## TiWN2 (P3m1)
DFT-PBEsol results
electronic DOS in a window of about ±0.4 eV centered on the Fermi energy: 0.571 states/eV per atom

## SnGe2 (#25), neutral germanium vacancy defect (Vac_Ge) (site 4 of 8), supercell of 24 atoms
DFT-r2SCAN results
electronic DOS in a window of about ±0.4 eV centered on the Fermi energy: 0.233 states/eV per atom

## Ba2CuO3 (#71), tin-for-copper substitution (Sn_Cu), 1 out of 5
AM05 results
electronic DOS in a window of about ±0.4 eV centered on the Fermi energy: 0.163 states/eV per atom

## Heusler MnCo2Si, germanium-for-cobalt substitution (Ge_Co), 1 out of 16
DFT-r2SCAN results
electronic DOS in a window of about ±0.4 eV centered on the Fermi energy: 0.290 states/eV per atom
DOS spin polarization near EF: 68.07 %
net magnetic moment of the simulation cell (spin only): 41 μB
largest atomic spin magnetic moment: 3.251 μB

## Nb5GaSb2 (C2/c), Zn substituting for Ga, 1 in 4
SG4 results
electronic DOS in a window of about ±0.4 eV centered on the Fermi energy: 0.582 states/eV per atom

## CrRu2Sn (#166)
optB88-vdW results
remark: doubtful: the average over energy may be far from the value at the Fermi level itself, and can even change the other way
electronic DOS in a window of about ±0.4 eV centered on the Fermi energy: 0.471 states/eV per atom

## Sc4GeS2 (P21/m)
r²SCAN+rVV10 results
electronic DOS in a window of about ±0.4 eV centered on the Fermi energy: 0.587 states/eV per atom

## La2InGe2 (#127)
DFT-HSE06 results
electronic DOS in a window of about ±0.4 eV centered on the Fermi energy: 0.382 states/eV per atom

## Y5SbSe4 (#12), phosphorus-for-selenium substitution (P_Se) (site 2 of 2), 1 out of 20
r²SCAN+SOC results
electronic DOS in a window of about ±0.4 eV centered on the Fermi energy: 0.452 states/eV per atom

## Ir2HgO6 (P-31m)
AM05 results
electronic DOS in a window of about ±0.4 eV centered on the Fermi energy: 0.731 states/eV per atom
largest atomic spin magnetic moment: 0.000 μB

## MgSc3S (#221), iron-for-magnesium substitution (Fe_Mg), 1 out of 8
HISS results
remark: doubtful
electronic DOS in a window of about ±0.4 eV centered on the Fermi energy: 0.544 states/eV per atom

## Hf2MoGa5 (#139), neutral gallium vacancy defect (Vac_Ga) (next to 8 Ga and 4 Hf), supercell of 32 atoms
DFT-HSE06 results
electronic DOS in a window of about ±0.4 eV centered on the Fermi energy: 0.378 states/eV per atom

## Ti2Pt3Zn2 (#166)
DFT (LDA) results
electronic DOS in a window of about ±0.4 eV centered on the Fermi energy: 0.593 states/eV per atom

## Ca2La2Ru (#10)
DFT-r2SCAN results
electronic DOS in a window of about ±0.4 eV centered on the Fermi energy: 0.906 states/eV per atom

## 4Hb-TaS2 (P63/mmc), Te substituting for Ta (site 1 of 2), 8.33% Te
HSE06+D3(BJ) results
electronic DOS in a window of about ±0.4 eV centered on the Fermi energy: 0.420 states/eV per atom

## Sr3Ti2O6 (#139)
DFT-PBEsol results
electronic DOS in a window of about ±0.4 eV centered on the Fermi energy: 0.372 states/eV per atom
G_VRH: 68.02 GPa
Hill Young's modulus EH: 173.0 GPa
second-order elastic constant C11: 247.2 GPa
second-order elastic constant C12: 111.8 GPa
second-order elastic constant C13: 70.29 GPa